Calculated properties

Within r2SCAN-D4/SMD//B3LYP-D4, the Si-N bond-breaking reaction in wet etching of silicon nitride by aqueous H₃PO₄ plus H₃O⁺ (cluster model Si(NH₂)₂F-NHSiH₃) (3 further explicit waters, etchant at 1 mol/L, its parts already together, associative path) (remark: this method missed its lab check) is found to have a Gibbs energy change ΔG for forming the prereaction complex from the separated reactants at 25 °C of -12.4 kJ mol⁻¹, a Gibbs energy change from the separated reactants to the first intermediate (adduct) at 25 °C of -41.6 kJ mol⁻¹, a free energy at 25 °C of the second activated complex (3 hydrogen transfers) relative to the sum of the individual reactant free energies of -46.6 kJ mol⁻¹, a Gibbs free energy of the second intermediate (adduct) relative to the separated reactants at 25 °C of -78.3 kJ mol⁻¹, a Gibbs free energy of TS3 (Si-O bond formation) relative to the separated reactants at 25 °C of -29.3 kJ mol⁻¹ and a Gibbs free energy of the third intermediate (adduct) relative to the separated reactants at 25 °C of -79.3 kJ mol⁻¹.
Within r2SCAN-D4/SMD//B3LYP-D4, aqueous Si-Ge scission with OH⁻ as the etching species (SiH₂(GeH₃)-GeH₃ cluster for SiGe) (2 further explicit waters, etchant at 1 mol/L, associative path) (remark: this method missed its lab check) is found to have a Gibbs energy change ΔG for forming the prereaction complex from the separated reactants at 25 °C of 27.0 kJ mol⁻¹, a ΔG_TS1 relative to the sum of the isolated reactants (Si–O bond making, T = 25 °C) of 42.2 kJ mol⁻¹, a Gibbs energy change from the separated reactants to the first intermediate (adduct) at 25 °C of 13.1 kJ mol⁻¹, a Gibbs energy at 25 °C of the second transition state, where the silicon–germanium bond breaks, referenced to infinitely separated reactants of 34.8 kJ mol⁻¹, a free energy of intermediate 2, with the bond cleaved and a new group on the centre, relative to the isolated reactants at 25 °C of 2.2 kJ mol⁻¹ and a G_rel of the 3rd TS (H transfer, T = 25 °C, zero at separated reactants) of 0.3 kJ mol⁻¹.
the Si(CH₃)₂-O Si-O bond of the ring Si(CH₃)₂O(SiH₂O)₃ (a low-k organosilicate cluster model) cleaved by OH⁻ in water (3 further explicit waters, etchant at 1 mol/L, associative path) was studied in r2SCAN-D4/SMD//B3LYP-D4 (remark: this method missed its lab check), where its Gibbs energy change ΔG for forming the prereaction complex from the separated reactants at 25 °C equals 33.7 kJ mol⁻¹, its ΔG_TS1 relative to the sum of the isolated reactants (Si–O bond making, T = 25 °C) equals 65.5 kJ mol⁻¹, its ΔG_IM relative to the sum of the isolated reactants (adduct intermediate, T = 25 °C) equals 47.7 kJ mol⁻¹, its Gibbs energy at 25 °C of the second transition state, where the silicon–oxygen bond breaks, referenced to infinitely separated reactants equals 55.3 kJ mol⁻¹ and its ΔG of the product complex vs. separated reactants (25 °C) equals -11.8 kJ mol⁻¹.
the aqueous cleavage of the Si-N bond of SiH(OH)2-NHSiH3 (a cluster model of silicon nitride) by F⁻ with NH4⁺ (3 further explicit waters, etchant at 1 mol/L, its parts already together, associative path) was studied in DLPNO-CCSD(T)/CBS//B3LYP-D4 plus ωB97M-V/SMD solvation (remark: this method missed its lab check), where its Gibbs energy change ΔG for forming the prereaction complex from the separated reactants at 25 °C equals 21.8 kJ mol⁻¹, its ΔG_TS1 relative to the sum of the isolated reactants (Si–F bond making, T = 25 °C) equals 40.7 kJ mol⁻¹, its Gibbs energy change from the separated reactants to the first intermediate (adduct) at 25 °C equals 31.2 kJ mol⁻¹, its Gibbs free energy of the second transition state (H transfer) relative to the separated reactants at 25 °C equals 63.2 kJ mol⁻¹, its Gibbs free energy of the second intermediate (adduct) relative to the separated reactants at 25 °C equals 13.4 kJ mol⁻¹ and its Gibbs energy ΔG at 25 °C of transition state 3 (silicon–nitrogen bond cleavage accompanied by hydrogen transfer) referenced to infinitely separated reactants equals 21.4 kJ mol⁻¹.
Within DLPNO-CCSD(T)/CBS//B3LYP-D4 plus ωB97M-V/SMD solvation, aqueous Si-O scission with HF₂⁻ as the etching species (Si(OH)₂F-OSi(OH)₃ cluster for SiO₂) (1 further explicit water, etchant at 1 mol/L, associative path) (remark: this method missed its lab check; with so few waters the separated reactants lie too high, so the etchant seems too reactive) is found to have a Gibbs energy change ΔG for forming the prereaction complex from the separated reactants at 25 °C of -6.8 kJ mol⁻¹, a ΔG_TS1 relative to the sum of the isolated reactants (Si–F bond making, T = 25 °C) of 18.6 kJ mol⁻¹, a ΔG_IM relative to the sum of the isolated reactants (adduct intermediate, T = 25 °C) of -2.8 kJ mol⁻¹, a Gibbs free energy of TS2 (Si–O bond cleavage with H transfer) relative to the separated reactants at 25 °C of 31.8 kJ mol⁻¹ and a ΔG of the product complex vs. separated reactants (25 °C) of -24.3 kJ mol⁻¹.
the oxidative attack of ClO⁻ on the Si–Si bond of the SiH(SiH₃)(OH)–SiH₃ cluster model of Si in water (3 further explicit waters, etchant at 1 mol/L, one-step oxidation) was studied in ωB97M-V/C-PCM//B3LYP-D4 (remark: this method missed its lab check), where its Gibbs energy change ΔG for forming the prereaction complex from the separated reactants at 25 °C equals 13.5 kJ mol⁻¹, its Gibbs energy of the transition state relative to the separated reactants (2 Si-O bonds form, Si-Si breaks and O-Cl breaks, 25 °C) equals 35.8 kJ/mol and its ΔG of the product complex vs. separated reactants (25 °C) equals -499.2 kJ mol⁻¹.
Within ωB97M-V/C-PCM//B3LYP-D4, the oxidative attack of H₂O₂ on the Al–P bond of the AlCl₂(H₂O)–PH₂ cluster model of AlP in water (3 further explicit waters, etchant at 1 mol/L, multistep oxidation) (remark: this method missed its lab check; includes the metal's uptake of water; the metal may hold too few waters) is found to have a Gibbs energy change ΔG for forming the prereaction complex from the separated reactants at 25 °C of -13.6 kJ mol⁻¹, a Gibbs free energy of TS1 relative to the separated reactants (3 H transfers) at 25 °C of 19.2 kJ mol⁻¹, a first-intermediate Gibbs energy relative to separated reactants, bond unbroken and no new group apart from water on the metal at 25 °C of -82.7 kJ mol⁻¹, a Gibbs free energy of TS2 (Al–O bond formation) relative to the separated reactants at 25 °C of -50.2 kJ mol⁻¹, a G(INT2) − G(separated reactants) at 25 °C (bond intact, new non-aqua ligand on the metal) of -69.8 kJ mol⁻¹ and a free energy of the third transition state (2 hydrogen transfers) relative to the isolated reactants at 25 °C of -43.2 kJ mol⁻¹.
Within PBE0-D3(BJ)/SMD//B3LYP-D4, the aqueous cleavage of the Si-Ge bond of Si(OH)3-Ge(SiH3)3 (a cluster model of SiGe) by water (3 further explicit waters, in pure water, associative path) (remark: this method missed its lab check) is found to have a Gibbs energy change ΔG for forming the prereaction complex from the separated reactants at 25 °C of -0.9 kJ mol⁻¹, a Gibbs energy change from the separated reactants to the first intermediate (adduct) at 25 °C of 59.7 kJ mol⁻¹, a Gibbs free energy of TS2 (Si–Ge bond cleavage with H transfer) relative to the separated reactants at 25 °C of 56.4 kJ mol⁻¹, a free energy of intermediate 2, with the bond cleaved and a new group on the centre, relative to the isolated reactants at 25 °C of 25.2 kJ mol⁻¹ and a ΔG of the product complex vs. separated reactants (25 °C) of -54.9 kJ mol⁻¹.
the aqueous cleavage of the Ge-Ge bond of GeH-Ge at a corner of a ten-atom cage cut from germanium and capped with H, as on a (111) face (a cluster model of germanium) by F⁻ (3 further explicit waters, etchant at 1 mol/L, direct path with no adduct) was studied in r2SCAN-D4/SMD//B3LYP-D4 (remark: this method missed its lab check), where its Gibbs energy change ΔG for forming the prereaction complex from the separated reactants at 25 °C equals 29.1 kJ mol⁻¹, its free energy at 25 °C of the bond-cleaved intermediate with a new group on the centre, relative to the isolated reactants equals 126.8 kJ mol⁻¹, its ΔG(TS2, Ge–O formation + H transfer) vs. separated reactants at 25 °C equals 148.1 kJ mol⁻¹ and its ΔG of the product complex vs. separated reactants (25 °C) equals 86.8 kJ mol⁻¹.
Within ωB97M-V/SMD//B3LYP-D4, aqueous-phase rupture of the Si–O linkage by the HF₂⁻ ion in a silylated oxide or low-permittivity film modeled as the cluster Si(CH₂Cl)(CH₃)₂-OSiH₃ (3 further explicit waters, etchant at 1 mol/L, associative path) (remark: this method missed its lab check) is found to have a Gibbs energy change ΔG for forming the prereaction complex from the separated reactants at 25 °C of 30.3 kJ mol⁻¹, a free energy of TS1 with respect to the isolated reactants at 25 °C (Si–F formation with 2 H transfers) of 75.4 kJ mol⁻¹, a ΔG_IM relative to the sum of the isolated reactants (adduct intermediate, T = 25 °C) of 69.9 kJ mol⁻¹ and a ΔG of the product complex vs. separated reactants (25 °C) of 30.4 kJ mol⁻¹.
the aqueous cleavage of the Si-O bond of Si(CH3)2-O in the ring Si(CH3)2O(SiH2O) (a cluster model of a low-k organosilicate) by acid hydrolysis with H3O⁺ (3 further explicit waters, etchant at 1 mol/L, associative path) was studied in PBE0-D3(BJ)/SMD//B3LYP-D4 (remark: this method missed its lab check; probably too high, as the hydronium must stay beside the bond), where its Gibbs energy change ΔG for forming the prereaction complex from the separated reactants at 25 °C equals 29.7 kJ mol⁻¹, its ΔG_TS1 relative to the sum of the isolated reactants (Si–O bond making, T = 25 °C) equals 49.6 kJ mol⁻¹, its ΔG_IM relative to the sum of the isolated reactants (adduct intermediate, T = 25 °C) equals 47.5 kJ mol⁻¹, its Gibbs free energy of TS2 (Si–O bond cleavage with H transfer) relative to the separated reactants at 25 °C equals 46.6 kJ mol⁻¹ and its ΔG of the product complex vs. separated reactants (25 °C) equals -58.4 kJ mol⁻¹.
Within ωB97M-V/C-PCM//B3LYP-D4, hydrolysis of the Si–Ge bond in the SiGe cluster model Si(GeH₃)(OH)₂-GeH₃ by H2O in aqueous solution (no further explicit waters, etchant at 1 mol/L, direct path with no adduct) (remark: this method missed its lab check) is found to have a Gibbs energy change ΔG for forming the prereaction complex from the separated reactants at 25 °C of 6.5 kJ mol⁻¹, a transition-state free energy relative to infinitely separated reactants at 25 °C (Si–O bond forms as Si–Ge bond breaks, with H transfer) of 127.3 kJ mol⁻¹ and a ΔG of the product complex vs. separated reactants (25 °C) of -83.6 kJ mol⁻¹.
the wet-etch step in which HF in water breaks the In-N bond of the InN cluster model InF₂(H₂O)-NHIn(OH)₂(H₂O) (3 further explicit waters, etchant at 1 mol/L, a path on which the metal first binds the new group) was studied in ωB97M-V/SMD//B3LYP-D4 (remark: this method missed its lab check; includes the metal's uptake of water; the metal may hold too few waters; forms with a further bridge, which can be much lower, were left out), where its Gibbs energy change ΔG for forming the prereaction complex from the separated reactants at 25 °C equals -72.3 kJ mol⁻¹, its ΔG_TS1 relative to the sum of the isolated reactants (In–F bond making, T = 25 °C) equals -47.8 kJ mol⁻¹, its G(intermediate) − G(separated reactants) at 25 °C (bond intact, new non-aqua ligand on the metal) equals -86.2 kJ mol⁻¹, its ΔG‡ of TS2 (In–N scission with 2 H transfers, 25 °C) measured from the separated reactants equals -9.3 kJ mol⁻¹ and its ΔG of the product complex vs. separated reactants (25 °C) equals -91.9 kJ mol⁻¹.
hydrolytic cleavage of the indium–phosphorus bond of the InP model compound In(OH)₂(H₂O)-PH₂ by H₃O⁺ in aqueous acid (2 further explicit waters, etchant at 1 mol/L, hydrolysis) was studied in ωB97M-V/C-PCM//B3LYP-D4 (remark: this method missed its lab check; includes the metal's uptake of water; the metal may hold too few waters), where its Gibbs energy change ΔG for forming the prereaction complex from the separated reactants at 25 °C equals -69.9 kJ mol⁻¹, its Gibbs free energy of TS1 relative to the separated reactants (3 H transfers) at 25 °C equals 26.8 kJ mol⁻¹, its G(intermediate) − G(separated reactants) at 25 °C (bond intact, no new metal-bound group other than water) equals -35.4 kJ mol⁻¹, its Gibbs energy at 25 °C of the second transition state, where the indium–phosphorus bond breaks, referenced to infinitely separated reactants equals -11.9 kJ mol⁻¹ and its ΔG of the product complex vs. separated reactants (25 °C) equals -33.8 kJ mol⁻¹.
the aqueous cleavage of the Si-O bond of SiF3-OSi(OH)F2 (a cluster model of SiO2) by water (helped by H3PO4) (3 further explicit waters, etchant at 1 mol/L, associative path) was studied in ωB97M-V/C-PCM//B3LYP-D4 (remark: this method missed its lab check), where its Gibbs energy change ΔG for forming the prereaction complex from the separated reactants at 25 °C equals 9.0 kJ mol⁻¹, its Gibbs energy change from the separated reactants to the first intermediate (adduct) at 25 °C equals 10.6 kJ mol⁻¹, its Gibbs free energy of the second transition state (H transfer) relative to the separated reactants at 25 °C equals 14.6 kJ mol⁻¹, its Gibbs free energy of the second intermediate (adduct) relative to the separated reactants at 25 °C equals 14.0 kJ mol⁻¹, its Gibbs free energy of the third intermediate (adduct) relative to the separated reactants at 25 °C equals 41.9 kJ mol⁻¹ and its fourth transition-state free energy with respect to infinitely separated reactants (silicon–oxygen bond cleavage, 25 °C) equals 43.6 kJ mol⁻¹.
the wet chemical oxidation of the Si-Si bond of SiH(SiH₃)₂-SiH₃ (Si cluster model) with aqueous H₂O₂ (4 further explicit waters, etchant at 1 mol/L, multistep oxidation) was studied in r2SCAN-D4/SMD//B3LYP-D4 (remark: this method missed its lab check), where its Gibbs energy change ΔG for forming the prereaction complex from the separated reactants at 25 °C equals 31.1 kJ mol⁻¹, its free energy ΔG_int at 25 °C of the reaction intermediate prior to bond scission relative to the free reactants equals 86.8 kJ mol⁻¹, its Gibbs free energy of TS2 (Si–O bond formation, Si–Si and O–O bond cleavage, 2 H transfers) relative to the separated reactants at 25 °C equals 86.8 kJ mol⁻¹ and its ΔG of the product complex vs. separated reactants (25 °C) equals -438.2 kJ mol⁻¹.
the Si–Si bond-breaking reaction of NH₄⁺/F⁻ with SiHF₂-SiH₃, a cluster model for silicon, in water (3 further explicit waters, etchant at 1 mol/L, its parts already together, associative path) was studied in ωB97M-V/C-PCM//B3LYP-D4 (remark: this method missed its lab check), where its Gibbs energy change ΔG for forming the prereaction complex from the separated reactants at 25 °C equals 27.0 kJ mol⁻¹, its Gibbs energy of the first transition state relative to the separated reactants (Si-F forms and Si-O forms, 25 °C) equals 59.3 kJ/mol, its Gibbs energy change from the separated reactants to the first intermediate (adduct) at 25 °C equals 15.8 kJ mol⁻¹, its free energy of the second transition state (Si–Si bond breaking) with respect to the isolated reactants at 25 °C equals 56.2 kJ mol⁻¹, its free energy of intermediate 2, with the bond cleaved and a new group on the centre, relative to the isolated reactants at 25 °C equals 37.0 kJ mol⁻¹ and its ΔG of the product complex vs. separated reactants (25 °C) equals -139.6 kJ mol⁻¹.
Within DLPNO-CCSD(T)/CBS//B3LYP-D4 plus ωB97M-V/SMD solvation, the aqueous cleavage of the Si-N bond of Si(NH2)3-NH2 (a cluster model of silicon nitride) by HF (4 further explicit waters, etchant at 1 mol/L, associative path) (remark: this method missed its lab check) is found to have a Gibbs energy change ΔG for forming the prereaction complex from the separated reactants at 25 °C of 3.4 kJ mol⁻¹, a ΔG_TS1 relative to the sum of the isolated reactants (Si–F bond making, T = 25 °C) of 18.2 kJ mol⁻¹, a ΔG_IM relative to the sum of the isolated reactants (adduct intermediate, T = 25 °C) of -46.8 kJ mol⁻¹, a Gibbs energy at 25 °C of the second transition state, where the silicon–nitrogen bond breaks, referenced to infinitely separated reactants of -28.3 kJ mol⁻¹ and a ΔG of the product complex vs. separated reactants (25 °C) of -97.1 kJ mol⁻¹.
Within DLPNO-CCSD(T)/CBS//B3LYP-D4 plus ωB97M-V/SMD solvation, aqueous Si-O scission with OH⁻ as the etching species (Si(OSiH₃)(OH)₂-OSiH₃ cluster for SiO₂) (1 further explicit water, etchant at 1 mol/L, associative path) (remark: this method missed its lab check; with so few waters the separated reactants lie too high, so the etchant seems too reactive) is found to have a Gibbs energy change ΔG for forming the prereaction complex from the separated reactants at 25 °C of -30.9 kJ mol⁻¹, a free energy of TS1 (Si–O formation with H transfer) relative to the isolated reactants at 25 °C of 25.6 kJ mol⁻¹, a ΔG_IM relative to the sum of the isolated reactants (adduct intermediate, T = 25 °C) of -28.1 kJ mol⁻¹, a Gibbs energy at 25 °C of the second transition state, where the silicon–oxygen bond breaks, referenced to infinitely separated reactants of 1.5 kJ mol⁻¹ and a ΔG of the product complex vs. separated reactants (25 °C) of -28.5 kJ mol⁻¹.
Within ωB97M-V/SMD//B3LYP-D4, the attack of aqueous OH⁻, accompanied by N(CH₃)₄⁺, that breaks the Ge–Ge bond of the Ge cluster model Ge(GeH₃)₃-GeH₃ (3 further explicit waters, etchant at 1 mol/L, its parts already together, direct path with no adduct) (remark: this method missed its lab check) is found to have a Gibbs energy change ΔG for forming the prereaction complex from the separated reactants at 25 °C of 20.4 kJ mol⁻¹, a free energy at 25 °C of the bond-cleaved intermediate with a new group on the centre, relative to the isolated reactants of 83.7 kJ mol⁻¹, a Gibbs free energy of the second transition state (H transfer) relative to the separated reactants at 25 °C of 110.1 kJ mol⁻¹ and a ΔG of the product complex vs. separated reactants (25 °C) of 40.2 kJ mol⁻¹.
Ge–O rupture in Ge(GeH₃)(OH)₂–OGeH₃ by HCl in aqueous medium (cluster model, native GeOx) (3 further explicit waters, etchant at 1 mol/L, its parts already together, associative path) was studied in ωB97M-V/C-PCM//B3LYP-D4 (remark: this method missed its lab check), where its Gibbs energy change ΔG for forming the prereaction complex from the separated reactants at 25 °C equals 8.7 kJ mol⁻¹, its free energy of TS1 (Ge–Cl formation with H transfer) relative to the isolated reactants at 25 °C equals 13.6 kJ mol⁻¹, its ΔG_IM relative to the sum of the isolated reactants (adduct intermediate, T = 25 °C) equals 0.4 kJ mol⁻¹, its Gibbs energy at 25 °C of the second transition state, where the germanium–oxygen bond breaks, referenced to infinitely separated reactants equals 10.7 kJ mol⁻¹ and its ΔG of the product complex vs. separated reactants (25 °C) equals 5.7 kJ mol⁻¹.
Within ωB97M-V/SMD//B3LYP-D4, the aqueous cleavage of the Si-O bond of Si(C₂H₅)(CH₃)₂-OSiH₃ (a cluster model of a silylated oxide or low-k film) by HF (3 further explicit waters, etchant at 1 mol/L, direct path with no adduct) (remark: this method missed its lab check) is found to have a Gibbs energy change ΔG for forming the prereaction complex from the separated reactants at 25 °C of 26.6 kJ mol⁻¹, a transition-state free energy at 25 °C for silicon–fluorine bond formation, silicon–oxygen bond cleavage and 4 hydrogen transfers, referenced to infinitely separated reactants of 105.2 kJ mol⁻¹ and a ΔG of the product complex vs. separated reactants (25 °C) of 18.0 kJ mol⁻¹.
Within ωB97M-V/SMD//B3LYP-D4, the aqueous cleavage of the In-P bond of In(OH)2(H2O)-PH2 (a cluster model of InP) by water (4 further explicit waters, in pure water, hydrolysis) (remark: this method missed its lab check; includes the metal's uptake of water; the metal may hold too few waters) is found to have a Gibbs energy change ΔG for forming the prereaction complex from the separated reactants at 25 °C of -9.7 kJ mol⁻¹ and a G(intermediate) − G(separated reactants) at 25 °C (bond intact, no new metal-bound group other than water) of 28.3 kJ mol⁻¹.
Within r2SCAN-D4/SMD//B3LYP-D4, the SiON wet-etch step in which H₂F₃⁻ cleaves the Si-O bond of the model cluster Si(NH₂)₃-OSiH₃ in water (3 further explicit waters, etchant at 1 mol/L, associative path) (remark: this method missed its lab check) is found to have a Gibbs energy change ΔG for forming the prereaction complex from the separated reactants at 25 °C of -7.5 kJ mol⁻¹, a free energy of TS1 (Si–F formation with H transfer) relative to the isolated reactants at 25 °C of 15.7 kJ mol⁻¹, a Gibbs energy change from the separated reactants to the first intermediate (adduct) at 25 °C of -48.7 kJ mol⁻¹, a free energy at 25 °C of the second activated complex (2 hydrogen transfers) relative to the sum of the individual reactant free energies of -34.7 kJ mol⁻¹, a Gibbs free energy of the second intermediate (adduct) relative to the separated reactants at 25 °C of -58.3 kJ mol⁻¹ and a Gibbs free energy of TS3 (Si–O bond formation with H transfer) relative to the separated reactants at 25 °C of -14.4 kJ mol⁻¹.
Within LC-ωPBE-D3(BJ)/SMD//B3LYP-D4, the wet-etch step in which HF in water breaks the Si-O bond of the SiO₂ cluster model Si(OH)F₂-OSiH₃ (6 further explicit waters, etchant at 1 mol/L, associative path) (remark: this method missed its lab check) is found to have a Gibbs energy change ΔG for forming the prereaction complex from the separated reactants at 25 °C of 18.2 kJ mol⁻¹, a ΔG_TS1 relative to the sum of the isolated reactants (Si–F bond making, T = 25 °C) of 32.5 kJ mol⁻¹, a Gibbs energy change from the separated reactants to the first intermediate (adduct) at 25 °C of 5.2 kJ mol⁻¹, a Gibbs free energy of the second intermediate (adduct) relative to the separated reactants at 25 °C of 32.9 kJ mol⁻¹, a G(TS3, Si-O breaking) − ΣG(isolated reactants) at 25 °C of 46.6 kJ mol⁻¹ and a ΔG of the product complex vs. separated reactants (25 °C) of 19.3 kJ mol⁻¹.
F⁻-induced Si–O bond scission in the SiO₂ model cluster Si(OSiH₃)(OH)₂-OSiH₃ in water (6 further explicit waters, etchant at 1 mol/L, associative path) was studied in ωB97M-V/SMD//B3LYP-D4 (remark: this method missed its lab check), where its Gibbs energy change ΔG for forming the prereaction complex from the separated reactants at 25 °C equals 6.8 kJ mol⁻¹, its ΔG_TS1 relative to the sum of the isolated reactants (Si–F bond making, T = 25 °C) equals 24.7 kJ mol⁻¹, its ΔG_IM relative to the sum of the isolated reactants (adduct intermediate, T = 25 °C) equals 14.2 kJ mol⁻¹, its Gibbs energy at 25 °C of the second transition state, where the silicon–oxygen bond breaks, referenced to infinitely separated reactants equals 58.9 kJ mol⁻¹ and its ΔG of the product complex vs. separated reactants (25 °C) equals 19.5 kJ mol⁻¹.
the wet-etch step in which HF in water breaks the Si-Ge bond of the SiGe cluster model SiF₃-Ge(SiH₃)₃ (3 further explicit waters, etchant at 1 mol/L, associative path) was studied in PBE0-D3(BJ)/SMD//B3LYP-D4 (remark: this method missed its lab check), where its Gibbs energy change ΔG for forming the prereaction complex from the separated reactants at 25 °C equals 31.2 kJ mol⁻¹, its Gibbs energy change from the separated reactants to the first intermediate (adduct) at 25 °C equals 4.8 kJ mol⁻¹, its Gibbs energy at 25 °C of the second transition state, where the silicon–germanium bond breaks, referenced to infinitely separated reactants equals 65.7 kJ mol⁻¹, its free energy of intermediate 2, with the bond cleaved and a new group on the centre, relative to the isolated reactants at 25 °C equals 60.5 kJ mol⁻¹ and its ΔG of the product complex vs. separated reactants (25 °C) equals -52.0 kJ mol⁻¹.
F⁻-induced Si–Ge bond scission in the SiGe model cluster Si(OH)F₂-GeH₃ in water (3 further explicit waters, etchant at 1 mol/L, associative path) was studied in r2SCAN-D4/SMD//B3LYP-D4 (remark: this method missed its lab check), where its Gibbs energy change ΔG for forming the prereaction complex from the separated reactants at 25 °C equals 7.9 kJ mol⁻¹, its Gibbs energy change from the separated reactants to the first intermediate (adduct) at 25 °C equals -13.8 kJ mol⁻¹, its Gibbs energy at 25 °C of the second transition state, where the silicon–germanium bond breaks, referenced to infinitely separated reactants equals 33.3 kJ mol⁻¹, its free energy of intermediate 2, with the bond cleaved and a new group on the centre, relative to the isolated reactants at 25 °C equals 11.3 kJ mol⁻¹, its relative Gibbs energy of IM3 at 25 °C (bond broken, new group bound to the center, separated reactants = 0) equals 18.4 kJ mol⁻¹ and its ΔG of the product complex vs. separated reactants (25 °C) equals -107.6 kJ mol⁻¹.
the H₃PO₄-assisted hydrolysis of the Si-O bond of SiF₃-OH in aqueous solution (3 further explicit waters, etchant at 1 mol/L, associative path) was studied in r2SCAN-D4/SMD//B3LYP-D4 (remark: this method missed its lab check), where its Gibbs energy change ΔG for forming the prereaction complex from the separated reactants at 25 °C equals 0.4 kJ mol⁻¹, its ΔG_TS1 relative to the sum of the isolated reactants (Si–O bond making, T = 25 °C) equals 31.3 kJ mol⁻¹, its Gibbs energy change from the separated reactants to the first intermediate (adduct) at 25 °C equals 12.5 kJ mol⁻¹, its free energy at 25 °C of the second activated complex (2 hydrogen transfers) relative to the sum of the individual reactant free energies equals 9.0 kJ mol⁻¹, its Gibbs free energy of the second intermediate (adduct) relative to the separated reactants at 25 °C equals 2.0 kJ mol⁻¹ and its Gibbs free energy of the third intermediate (adduct) relative to the separated reactants at 25 °C equals 10.7 kJ mol⁻¹.
Within r2SCAN-D4/SMD//B3LYP-D4, aqueous-phase Hf–O bond breaking by the OH⁻ anion in hafnium silicate modeled by the Hf(OSiH₃)₂(OH)-OSiH₃ cluster (3 further explicit waters, etchant at 1 mol/L, hydrolysis) (remark: this method missed its lab check; includes the metal's uptake of water; the metal may hold too few waters; forms with a further bridge, which can be much lower, were left out) is found to have a Gibbs energy change ΔG for forming the prereaction complex from the separated reactants at 25 °C of -83.4 kJ mol⁻¹, a ΔG‡ (Hf–O cleavage, 25 °C, vs. separated reactants) of -24.6 kJ mol⁻¹ and a ΔG of the product complex vs. separated reactants (25 °C) of -57.7 kJ mol⁻¹.
Within r2SCAN-D4/SMD//B3LYP-D4, aqueous OH⁻ attack on the Si-H bond in Si(CH₃)₃-H as a cluster model of hydrogen-rich SiC or SiCO (3 further explicit waters, etchant at 1 mol/L, associative path) (remark: this method missed its lab check) is found to have a Gibbs energy change ΔG for forming the prereaction complex from the separated reactants at 25 °C of 30.9 kJ mol⁻¹, a ΔG_TS1 relative to the sum of the isolated reactants (Si–O bond making, T = 25 °C) of 81.8 kJ mol⁻¹, a Gibbs energy change from the separated reactants to the first intermediate (adduct) at 25 °C of 71.6 kJ mol⁻¹, a Gibbs energy at 25 °C of the second transition state, where the silicon–hydrogen bond breaks, referenced to infinitely separated reactants of 78.0 kJ mol⁻¹, a free energy of intermediate 2, with the bond cleaved and a new group on the centre, relative to the isolated reactants at 25 °C of 24.3 kJ mol⁻¹ and a ΔG of the product complex vs. separated reactants (25 °C) of -75.3 kJ mol⁻¹.
the aqueous cleavage of the Si-Si bond of Si(OH)3-Si(SiH3)2GeH3 (a cluster model of SiGe) by HF (3 further explicit waters, etchant at 1 mol/L, associative path) was studied in LC-ωPBE-D3(BJ)/SMD//B3LYP-D4 (remark: this method missed its lab check), where its Gibbs energy change ΔG for forming the prereaction complex from the separated reactants at 25 °C equals 18.2 kJ mol⁻¹, its ΔG_TS1 relative to the sum of the isolated reactants (Si–F bond making, T = 25 °C) equals 51.0 kJ mol⁻¹, its Gibbs energy change from the separated reactants to the first intermediate (adduct) at 25 °C equals 40.7 kJ mol⁻¹, its free energy of the second transition state (Si–Si bond breaking) with respect to the isolated reactants at 25 °C equals 69.6 kJ mol⁻¹, its free energy of intermediate 2, with the bond cleaved and a new group on the centre, relative to the isolated reactants at 25 °C equals 52.0 kJ mol⁻¹ and its ΔG of the product complex vs. separated reactants (25 °C) equals -87.6 kJ mol⁻¹.